At the transition-state theory on RPBE//r2SCAN+rVV10 level, the reaction O-SiMe3* + ZrCl4 → O-ZrCl3* + SiMe3Cl (inhibitor's displacement; following O-H* + SiMe3(NMe2) → O-SiMe3* + HNMe2; the grafted Si is bonded to one O of the surface) on hydroxylated α-cristobalite SiO2(101) with 4.9 single silanols per nm² (lateral cell area of 1.63 nm²) (remark: not checked against measurements; a higher saddle may lie on the way) shows a log10 of the rate of crossing the barrier in s⁻¹ (from the gas at 1 Torr, per free site, 100 °C) of -36.5, a log10 of the rate of crossing the barrier in s⁻¹ (from the gas at 1 Torr, per free site, 200 °C) of -29.0, a log10 of the rate of crossing the barrier in s⁻¹ (from the gas at 1 Torr, per free site, 300 °C) of -24.0 and a log10 of the rate of crossing the barrier in s⁻¹ (from the gas at 1 Torr, per free site, 400 °C) of -20.5.
According to transition-state theory on rev-vdW-DF2//r2SCAN+rVV10, the etch step (*Si)2Si(OH)2 + HF(g) → (*Si)SiF(OH)2 + *SiH (HF breaking the Si-Si back bond; once the site has reacted with 1 H2O) on Si(111) with one H bonded to every outermost Si atom (A = 1.15 nm² per surface cell) (remark: r2SCAN+rVV10 missed its lab check on barriers) has a log10 of the rate of crossing the barrier in s⁻¹ (from the gas at 1 Torr, per free site, 25 °C) of -13.7, a log10 of the rate of crossing the barrier in s⁻¹ (from the gas at 1 Torr, per free site, 250 °C) of -6.8, a log10 of the rate of crossing the barrier in s⁻¹ (from the gas at 1 Torr, per free site, 600 °C) of -3.1, a log10 of the rate constant of crossing the barrier in s⁻¹ (from the adsorbed state, 25 °C) of -11.3, a log10 of the rate constant of crossing the barrier in s⁻¹ (from the adsorbed state, 250 °C) of -1.1 and a log10 of the rate constant of crossing the barrier in s⁻¹ (from the adsorbed state, 600 °C) of 4.4.